GeSi$_{2}$N$_{4}$ in Pm, +2.4% equibiaxial strain in (001)
functional: PBEsol
mean electron mass: 0.39 m_e

InGa$_{5}$N$_{6}$ (indium gallium nitride) in R3, +1.6% equibiaxial strain in (11$\bar{2}$0)
functional: GLLB-SC
mean electron mass: 0.14 m_e

cubic K$_{2}$Sn$_{2}$O$_{3}$, under biaxial strain of +1.6% in the (111) plane, other dimensions fixed
functional: WC
remark: doubtful
mean electron mass: 0.73 m_e

ordered Ga$_{0.5}$Al$_{0.5}$As$_{0.5}$Sb$_{0.5}$ in R3m
functional: LDA
remark: doubtful
mean electron mass: 0.10 m_e